First-principles data

Ti6SnC3 in P63/mmc | r2SCAN meta-GGA | mass per unit volume 5.28 g cm⁻³ | cohesion energy 6.16 eV atom⁻¹ | DOS at EF 0.56 per eV per atom
Ti₂Ta₂AlC₃ MAX phase | r2SCAN meta-GGA | mass per unit volume 8.66 g cm⁻³ | E_compound − E_competing phases 33 meV per atom | cohesion energy 7.26 eV atom⁻¹ | DOS at EF 0.53 per eV per atom
KNaFeAlO4 in P41 | r2SCAN+U | mass per unit volume 3.01 g cm⁻³ | E_compound − E_competing phases 49 meV per atom
Ga2 Li1 N4 V1 in Pmn2₁ | GGA-PBEsol | mass per unit volume 4.71 g cm⁻³ | E_compound − E_competing phases 88 meV per atom
In1 Sn1 Te2 Zr2 in P4̄m2 | r2SCAN meta-GGA | mass per unit volume 7.63 g cm⁻³ | E_compound − E_competing phases -3 meV per atom | cohesion energy 4.36 eV atom⁻¹ | DOS at EF 0.21 per eV per atom
Al1 La1 O6 Sc1 Y1 in P4₂/n | r2SCAN meta-GGA | mass per unit volume 5.62 g cm⁻³ | E_compound − E_competing phases 54 meV per atom | cohesion energy 6.96 eV atom⁻¹
rutile GeO₂ | r2SCAN meta-GGA | mass per unit volume 6.22 g cm⁻³ | E_compound − E_competing phases -472 meV per atom | cohesion energy 5.00 eV atom⁻¹ [observed: density = 6.239 g/cm³ (tetragonal, 298 K), cohesive energy = 4.9919 eV per atom (tetragonal, 0 K)]
Cu2 Mg11 S12 in P3̄m1 | r2SCAN meta-GGA | mass per unit volume 2.98 g cm⁻³ | E_compound − E_competing phases 39 meV per atom | cohesion energy 3.95 eV atom⁻¹
Al2 Ir1 Mg2 in P4/nmm | GGA-PBEsol | mass per unit volume 4.73 g cm⁻³ | E_compound − E_competing phases 286 meV per atom | DOS at EF 0.74 per eV per atom
Ga1 Pr1 Pt4 in P6̄m2 | r2SCAN meta-GGA | mass per unit volume 14.85 g cm⁻³ | E_compound − E_competing phases 87 meV per atom | DOS at EF 0.45 per eV per atom
Ga2 Ge1 P4 Zn1 in I4̄ | r2SCAN meta-GGA | mass per unit volume 4.15 g cm⁻³ | E_compound − E_competing phases 8 meV per atom | cohesion energy 3.47 eV atom⁻¹
HfRe3CoIr3 in P-6m2 | r2SCAN meta-GGA | mass per unit volume 19.44 g cm⁻³ | E_compound − E_competing phases 403 meV per atom | cohesion energy 6.95 eV atom⁻¹ | DOS at EF 0.78 per eV per atom
Al5 La5 Mo1 O18 Sr1 in P4mm | r2SCAN meta-GGA | mass per unit volume 6.42 g cm⁻³ | E_compound − E_competing phases 28 meV per atom | cohesion energy 6.63 eV atom⁻¹ | DOS at EF 0.03 per eV per atom
B1 C1 Nb1 Sc1 in Cmcm | r2SCAN meta-GGA | mass per unit volume 5.43 g cm⁻³ | E_compound − E_competing phases 121 meV per atom | cohesion energy 6.76 eV atom⁻¹ | DOS at EF 0.57 per eV per atom
perovskite CaSnO₃ | r2SCAN meta-GGA | mass per unit volume 5.55 g cm⁻³ | E_compound − E_competing phases -24 meV per atom | cohesion energy 5.27 eV atom⁻¹ [observed: density = 5.572 g/cm³ (perovskite type, X-ray cell volume)]
Ca1 Cd2 F4 Sb2 Sr2 in I4/mmm | r2SCAN+rVV10 | mass per unit volume 5.57 g cm⁻³ | E_compound − E_competing phases 76 meV per atom | cohesion energy 4.18 eV atom⁻¹